bare silicon (001) wafer surface, 2×1 reconstructed, reaction Si3H8(g) → Si3H7* + H* (dissociative adsorption) at neighbouring atoms of two dimers in one row (bare Si and bare Si), periodic surface cell, 2.36 nm²
functional: HSE06-D3(BJ)//r2SCAN+rVV10
remark: not checked against measurements
E_ads of the unreacted molecule (negative = bound): -1.04 eV
reaction energy at the most stable site found, from separated reactants to product: -2.65 eV

H-terminated Ge(110) (one H per surface Ge atom), etch step (*Ge)(*GeH)2GeH + H2O(g) → (*Ge)(*GeH)2Ge(OH) + H2(g) (H2O replacing H), supercell cross-section 1.36 nm²
functional: HSE06-D3(BJ)//r2SCAN+rVV10 with a ωB97M-V cluster correction
remark: not checked against measurements
adsorption energy ΔE_ads of the unreacted species (more negative = more strongly bound): -0.12 eV
relative energy of the separated products (separated reactants = 0): 0.03 eV
energy change on forming the adsorbed products from the separated reactants: -0.02 eV
desorption energy of the gas-phase product: 0.06 eV

hydroxylated α-cristobalite SiO₂(101) with 4.9 single silanols per nm², reaction O-Hf(NEtMe)3* + tBuOH → O-Hf(NEtMe)2(OtBu)* + HNEtMe (co-reactant's ligand exchange; following O-H* + Hf(NEtMe)4 → O-Hf(NEtMe)3* + HNEtMe; the grafted Hf is bonded to one O and one OH of the surface), periodic surface cell, 1.63 nm²
functional: r2SCAN+rVV10
remark: not checked against measurements
E_ads of the unreacted molecule (negative = bound): -0.93 eV
reaction energy after desorption of the gaseous product, relative to the separated reactants: -0.56 eV
reaction energy for the lowest-energy site found, between separated reactants and separated products: -0.82 eV
pre-desorption reaction energy, from separated reactants to adsorbed products: -1.39 eV
desorption energy of the gaseous product: 0.83 eV

Si0.5Ge0.5(100)-(2×1), with one F on each dimer atom, etch step F2(g) → F (on a further Si) + F (on its neighbour Ge and a further Si), with the surface's Ge-Si parted (the first reaction of F2 near the Ge-Ge back bond of (*Ge)2GeF2; once the site has reacted with 1 F2), 1.22 nm² cell
functional: HSE06-D3(BJ)//r2SCAN+rVV10
remark: not checked against measurements; one random arrangement of the alloy
adsorption energy E_ads prior to reaction, with negative values for exothermic adsorption: -0.03 eV
reaction energy relative to the separated reactants: -5.51 eV

β-Si₃N₄(0001) (OH: 6.0 nm⁻², NH: 6.0 nm⁻²), etch step (*N)SiF3 + H2O(g) → *NH + SiF3(OH)(g) (H2O breaking the last Si-N back bond; once the site has reacted with 2 HF), supercell cross-section 1.50 nm²
functional: HSE06-D3(BJ)//r2SCAN+rVV10 with a ωB97M-V cluster correction
remark: not checked against measurements; the surface is metastable, as it has a lower form
adsorption energy ΔE_ads of the unreacted species (more negative = more strongly bound): -0.56 eV
relative energy of the separated products (separated reactants = 0): -0.34 eV
energy change on forming the adsorbed products from the separated reactants: -1.08 eV
desorption energy of the gas-phase product: 0.74 eV

adsorbate-free amorphous HfO₂, etch step SOCl2(g) → Cl (on 1 Hf) + SOCl (on 1 Hf and 1 O) (SOCl2 breaking its S-Cl bond), 1.19 nm^2 surface supercell
functional: RPBE//r2SCAN+rVV10
remark: not checked against measurements; one patch of a glass that a learned potential made
adsorption energy E_ads prior to reaction, with negative values for exothermic adsorption: -0.36 eV
reaction energy relative to the separated reactants: -1.07 eV